crystal  space group  system  method  remark  result
CoIn₅  I4/mcm  (100) surface plane, t_film = 3.5 Å  DFT-HSE06  -  spin polarisation near the Fermi level 56.13 %; largest spin moment on one atom 1.601 μB
V₆Ni₇  R3̄m  neutral Ni monovacancy (v_Ni) (6-fold site), 52 atoms per supercell  DFT-r2SCAN  doubtful: the cells may be in different spin or electronic states, so their differences needn't come from the stated change  spin polarisation near the Fermi level 11.24 %; net spin moment of the cell 16.35 μB
Ti₃CoZn₂  P4/mmm  Ni-for-Co substitution (NiCo), on 1 of 4 sublattice sites  DFT-r2SCAN  -  spin polarisation near the Fermi level 33.30 %
Sr₂NiZn₂P₃  P6₃/mmc  Au-for-Zn substitution (AuZn), on 1 of 12 sublattice sites  DFT-PBEsol  doubtful  spin polarisation near the Fermi level -3.08 %; largest spin moment on one atom 0.076 μB
Hf₆PtSn  Pm3̄  Fe-for-Pt substitution (FePt), on 1 of 4 sublattice sites  DFT-r2SCAN  -  spin polarisation near the Fermi level -6.91 %
MnAuAg  I4mm  (110) surface plane, t_film = 11.8 Å  HSEsol  -  spin polarisation near the Fermi level -20.39 %; largest spin moment on one atom 4.595 μB
Mn₆Co₅Ga  Cmmm  (010) surface plane, t_film = 6.0 Å  DFT-r2SCAN  doubtful  spin polarisation near the Fermi level -41.15 %
VGa2O4  Imma  Nb substituting for V, 1 in 4  DFT-r2SCAN  -  spin polarisation near the Fermi level -53.04 %; net spin moment of the cell 0.413 μB; largest spin moment on one atom 2.260 μB
Ta₂WVS₈  P6̄m2  P-for-S substitution (P_S) (site 4 of 4), on 1 of 24 sublattice sites  r²SCAN+rVV10  doubtful  spin polarisation near the Fermi level -15.11 %; net spin moment of the cell 6.547 μB
CrPt  P4/mmm  (101) surface plane, t_film = 13.0 Å  DFT-PBEsol  not the ground state; doubtful: the cells may be in different spin or electronic states, so their differences needn't come from the stated change  spin polarisation near the Fermi level 2.09 %; largest spin moment on one atom 2.365 μB
Sc₅Co₄Ga  P4/mmm  (101) surface plane, t_film = 9.2 Å  DFT-HSE06  doubtful  spin polarisation near the Fermi level 23.86 %
MnAl6Si2  P-62m  (10-10) surface, 5.9 Å film  BEEF-vdW  doubtful  spin polarisation near the Fermi level 4.31 %
Ir  -  Co on a lattice site (CoIr), 6.25% Co doping  DFT-PBEsol  -  spin polarisation near the Fermi level -2.05 %
MoCr₃Rh₄  I4/mmm  (100) surface plane, t_film = 3.7 Å  DFT-r2SCAN  not the ground state; doubtful: the run may have ended in a false, metastable or unconverged electronic or spin state  spin polarisation near the Fermi level 37.37 %
Pt₇Cu₂  P3̄1m  Ni-for-Cu substitution (NiCu), on 1 of 6 sublattice sites  DFT-r2SCAN  -  spin polarisation near the Fermi level -4.79 %
cubic perovskite SrFeO₃  -  P-for-O substitution (PO), on 1 of 24 sublattice sites  r²SCAN+rVV10  doubtful  spin polarisation near the Fermi level -15.35 %
Sc₄AgCu  P4/mmm  Au-for-Cu substitution (AuCu), on 1 of 4 sublattice sites  DFT-r2SCAN  -  spin polarisation near the Fermi level 15.85 %; largest spin moment on one atom 0.561 μB
Mg₃Sc₄Rh  P4/mmm  (110) surface plane, t_film = 6.9 Å  DFT-PBEsol  doubtful  spin polarisation near the Fermi level 2.33 %; largest spin moment on one atom 0.103 μB
NiAu₂  I4/mmm  Pt-for-Au substitution (PtAu), on 1 of 18 sublattice sites  DFT-r2SCAN  doubtful  spin polarisation near the Fermi level -25.41 %; net spin moment of the cell 3.044 μB
CrIrAl₂  Fm3̄m  (110) surface plane, t_film = 6.4 Å  BEEF-vdW  doubtful  spin polarisation near the Fermi level 17.63 %
Np₂Pd₂In  P4/mbm  (100) surface plane, t_film = 7.5 Å  DFT-PBEsol  not the ground state  spin polarisation near the Fermi level 78.84 %; largest spin moment on one atom 3.781 μB
KLaFe₂O₆  P4/mmm  -  DFT-r2SCAN  doubtful  spin polarisation near the Fermi level 11.27 %
L12 MnPt₃  Pm3̄m  Ti-for-Mn substitution (TiMn), on 1 of 8 sublattice sites  DFT-r2SCAN  -  spin polarisation near the Fermi level 17.20 %; net spin moment of the cell 30.88 μB; largest spin moment on one atom 4.022 μB
Mg5MnPt6  Immm  (001) surface, 6.2 Å film  DFT-r2SCAN  -  spin polarisation near the Fermi level 7.07 %; largest spin moment on one atom 4.072 μB
ordered WVS₂.₅Se₁.₅  P3m1  neutral vanadium monovacancy (v_V) (next to 6 S), 36 atoms per supercell  HSE06+D3(BJ)  doubtful: the k-mesh, or the interpolation on it, may be too coarse  spin polarisation near the Fermi level 26.68 %; net spin moment of the cell 3.572 μB
CrCo₃  Pm3̄m  -  DFT-PBEsol  -  spin polarisation near the Fermi level -30.88 %; largest spin moment on one atom 1.139 μB
Sc₂Co₃Al  R3̄m  neutral Al monovacancy (VAl), 24 atoms per supercell  DFT-r2SCAN  -  spin polarisation near the Fermi level -31.14 %; net spin moment of the cell 11.64 μB; largest spin moment on one atom 1.533 μB
MnFe₂PtNi₂  P4mm  (110) surface plane, t_film = 3.7 Å  N12  not the ground state; doubtful  spin polarisation near the Fermi level -51.80 %
CrCo₅  Cm  (010) surface plane, t_film = 6.2 Å  DFT-r2SCAN  doubtful: the cells may be in different spin or electronic states, so their differences needn't come from the stated change  spin polarisation near the Fermi level -39.93 %; largest spin moment on one atom 3.647 μB
wurtzite MnTe  P63mc  (11-20) surface, 8.9 Å film  DFT-PBEsol  not the ground state  spin polarisation near the Fermi level -73.28 %; largest spin moment on one atom 4.330 μB
Zr2Co12P7  P-6  Te substituting for P (site 1 of 3), 1 in 14  DFT-PBEsol  doubtful: the average over energy may be far from the value at the Fermi level itself, and can even change the other way  spin polarisation near the Fermi level -3.65 %
MnAu2Ag6  C2/m  (001) surface, 12.1 Å film  EV93  doubtful  spin polarisation near the Fermi level -15.58 %